Simulation summary

LaAlSi2 (space group P-3m1), (11-20) surface, 8.3 Å film by HISS+SOC -> vacuum work function 3.4 eV
TaCo₆Ge₆ (space group P6/mmm, #191), (10-11) surface, 11.2 Å thick film by HISS -> vacuum work function 5.1 eV
CmPd₃, film, in (111) orientation,, approx. 7 Å thick, with Zr on the outermost Cm sites by r²SCAN -> vacuum work function 4.7 eV
FePt₈ (space group I4/mmm, #139), (110) surface, 11.7 Å thick film by HSE (remark: doubtful) -> vacuum work function 5.4 eV
WRhPt (space group I4mm), (110) surface, 3.9 Å film by vdW-DF2 -> vacuum work function 5.3 eV
Rh3Ga (space group Pmmn), (100) surface, 8.7 Å film by HSE -> vacuum work function 4.7 eV
Ba₂CuP₂O₈, film, in (001) orientation,, approximately 13 Å thick, with Se on the outermost O sites by GGA-PBEsol (remark: doubtful) -> vacuum work function 5.9 eV
YPt2In (space group P21/m), (010) surface, 6.5 Å film by r2SCAN+SOC -> vacuum work function 4.0 eV